First-principles data

Sr2AsCl (R-3m), (11-20) surface, 11.1 Å film | r2SCAN+D3(BJ)+SOC (remark: doubtful: it includes the strain energy of another functional's geometry) | E$_{surf}$: 0.84 J m⁻²
HfNb2MoC4 (C2/m), (010) surface, 6.3 Å film | r2SCAN | E$_{surf}$: 3.05 J m⁻²
ScBi$_{3}$Se$_{6}$ (P2$_{1}$/m), (010)-oriented surface, 8.0 Å slab | PBEsol | E$_{surf}$: 0.37 J m⁻²
Mn4FeNi5 (C2/m), (110) surface, 7.7 Å film | HSE06 (remark: doubtful: it includes the strain energy of another functional's geometry) | E$_{surf}$: 1.86 J m⁻²
L12 Ni3Fe (Pm-3m), (311) surface, 5.3 Å film | SevenNet-l3i5 (machine-learned potential) | E$_{surf}$: 2.45 J m⁻²
TaRuCo (P6$_{3}$/mmc), (10$\bar{1}$0)-oriented surface, 14.6 Å slab | PBEsol | E$_{surf}$: 2.89 J m⁻²
BaMoSbO$_{6}$ (P312), (11$\bar{2}$0)-oriented surface, 5.4 Å slab | PET-OMAD-S (machine-learned potential) | E$_{surf}$: 0.53 J m⁻²
Ta$_{11}$Nb (Cmmm), (010)-oriented surface, 13.9 Å slab | PBEsol | E$_{surf}$: 2.63 J m⁻²
Sr$_{2}$MgIn$_{2}$ (P4/mbm), (100)-oriented surface, 7.9 Å slab | r2SCAN+D3(BJ) | E$_{surf}$: 0.74 J m⁻²
La3Zn2Al (P4/mmm), (110) surface, 7.8 Å film | r2SCAN | E$_{surf}$: 0.85 J m⁻²
MgTaNi$_{2}$ (P4/mmm), (110)-oriented surface, 4.3 Å slab | SG4 (remark: doubtful: it includes the strain energy of another functional's geometry) | E$_{surf}$: 1.81 J m⁻²
Y$_{2}$RuNi (Fm$\bar{3}$m), (110)-oriented surface, 9.5 Å slab | HSEsol (remark: doubtful: it includes the strain energy of another functional's geometry) | E$_{surf}$: 1.54 J m⁻²
Sc3PdO (I4/mcm), (100) surface, 9.0 Å film | PBEsol | E$_{surf}$: 1.52 J m⁻²
ordered Ta$_{0.5}$Nb$_{0.5}$C (R3m), (11$\bar{2}$0)-oriented surface, 9.3 Å slab | HSE06 (remark: doubtful: it includes the strain energy of another functional's geometry) | E$_{surf}$: 3.63 J m⁻²
Rb2CaZn2Se4 (C2/m), (010) surface, 8.2 Å film | SevenNet-l3i5 (machine-learned potential) | E$_{surf}$: 0.39 J m⁻²
TaAs (P6$_{3}$/mmc), (10$\bar{1}$0)-oriented surface, 17.3 Å slab | PBEsol | E$_{surf}$: 1.77 J m⁻²
LaRuSn$_{3}$ (I4mm), (100)-oriented surface, 9.5 Å slab | HSE06 (remark: doubtful: it includes the strain energy of another functional's geometry) | E$_{surf}$: 1.00 J m⁻²
Sc$_{5}$Co$_{4}$Sn (P4/mmm), (110)-oriented surface, 4.3 Å slab | PBEsol | E$_{surf}$: 1.43 J m⁻²
SrHfPd$_{2}$ (P4/mmm), (110)-oriented surface, 9.6 Å slab | PBEsol | E$_{surf}$: 0.96 J m⁻²
Zr$_{4}$FeGa (P4/mcc), (110)-oriented surface, 4.6 Å slab | r2SCAN+rVV10 | E$_{surf}$: 1.94 J m⁻²
Cr2Mn (P-3m1), (0001) surface, 12.2 Å film | HISS (remark: doubtful: it includes the strain energy of another functional's geometry) | E$_{surf}$: 3.67 J m⁻²
Hf$_{4}$ZnAlN$_{2}$ (P$\bar{6}$m2), (11$\bar{2}$0)-oriented surface, 8.0 Å slab | r2SCAN+SOC (remark: doubtful: it includes the strain energy of another functional's geometry) | E$_{surf}$: 2.09 J m⁻²
ScGeO (P4/nmm), (100)-oriented surface, 5.5 Å slab | vdW-DF-C09 (remark: doubtful: it includes the strain energy of another functional's geometry) | E$_{surf}$: 1.37 J m⁻²
Ru3CuAl2 (P-3m1), (10-10) surface, 7.3 Å film | rev-vdW-DF2 (remark: doubtful: it includes the strain energy of another functional's geometry) | E$_{surf}$: 2.33 J m⁻²